Calculated properties

| Compound | Space group | Case | Functional | Work function [eV] |
|---|---|---|---|---|
| AlZn4 | - | thin film exposing the (10-11) face, ≈10-Å-thick layer, film plane {733} in the underlying cubic frame, outermost Zn exchanged for Cd | r²SCAN | 4.27 |
| Mg2Ca6N | Fm-3m, No. 225 | (111) slab, 17.7 Å thick | PBEsol | 3.32 |